{"compound": "clean Co(0001) surface", "system": "reaction Ru(tmm)(CO)3 → Ru(tmm)(CO)2* + CO* (Ru(tmm)(CO)3 = tricarbonyl(trimethylenemethane)ruthenium) at a full inhibitor layer of 3-hexyne (bound by hexyne → C6H9* + ½ H2; 3.4 per nm²), simulation cell cross-section 1.47 nm²", "method": "r2SCAN+rVV10", "transition-state Bader charge of the reacting Co atom [e]": 0.01, "transition-state Bader charge of the reacting Ru atom [e]": 0.85, "transition-state Bader charge of the reacting C atom [e]": 1.12}
{"compound": "clean Ru(0001) surface", "system": "reaction CCTBA → Co2(CO)5(C6H10)* + CO* (CCTBA = dicobalt hexacarbonyl tert-butylacetylene), simulation cell cross-section 1.01 nm²", "method": "r2SCAN+rVV10", "transition-state Bader charge of the reacting Co atom [e]": 0.59, "transition-state Bader charge of the reacting C atom [e]": 0.69}
{"compound": "wurtzite CoO(0001) with 5.7 bridging OH per nm² (a model of native cobalt oxide)", "system": "reaction Ru(dmbd)(CO)3 → C9H9O3Ru* + H* (by C-H scission; Ru(dmbd)(CO)3 = tricarbonyl(2,3-dimethylbutadiene)ruthenium), simulation cell cross-section 1.40 nm²", "method": "r2SCAN+rVV10", "transition-state Bader charge of the reacting Co atom [e]": 1.24, "transition-state Bader charge of the reacting O atom [e]": -1.22, "transition-state Bader charge of the reacting C atom [e]": -0.34, "transition-state Bader charge of the reacting H atom [e]": 0.44}